Simulation summary

crystal	symmetry	system	functional	remark	result	expt.
WC-type MoC	-	uniaxially strained by +2% along [1-100]	hybrid DFT (HSE06)	-	calculated bandgap energy 0.0 eV	unstrained MoC (phase not stated): band gap = 0 eV (a metal, no gap)
MnNi5Fe2	I4/mmm, #139	-	MEAM (force field)	-	cell volume per atom 11 Å^3/atom	-
FeRu3Al12	Amm2	-2.25% biaxial strain in the (001) plane	DFT (r2SCAN)	-	cell volume per atom 16 Å^3/atom	-
Hf2SiGe3	C2, #5	-	PET-OMAD-S (machine-learned potential)	without LO-TO splitting	top zone-centre optical mode 309 cm^-1	-
Pd4ZnAg2	Immm, #71	with the lattice vectors of Pd4Ag2Hg	DFT (r2SCAN)	-	mean NN distance 2.777 Å; average of the 12 shortest interatomic distances from the Zn site 2.814 Å	-
CaAuCd3	I4mm	-	LAK	doubtful: it includes the strain energy of another functional's geometry	formation energy -0.3 eV/atom	-
Co4NiPt4Cu	Cm, #8	pressurized to 1.5 GPa	DFT-PBEsol	-	cell length a 15.83 Å; lattice parameter b 2.647 Å; unit-cell edge length c 6.185 Å; calculated density 15.06 g cm⁻³; mean NN distance 2.482 Å; shortest bond length from Ni to its first coordination sphere 2.522 Å	-
rock-salt CoN	-	-	rSCAN	-	calculated bandgap energy 0.0 eV	-
BeMnS2	I-42d, #122	-	mBEEF	-	conduction-band effective mass 3.47 mₑ	-
La2Pt2SiGe3	Amm2, #38	uniaxially strained by -3% along [001]	DFT-PBEsol	doubtful	elastic strain energy 7.421 meV/atom	-
Rb2MgH4	I4/mmm, #139	-	DFT-PBEsol	-	cell length a 4.112 Å; unit-cell edge length c 13.99 Å; calculated density 2.797 g cm⁻³; mean NN distance 2.261 Å	-
Ca4SiGe3	Cm	-	DFT-PBEsol	-	formation energy -0.7 eV/atom	-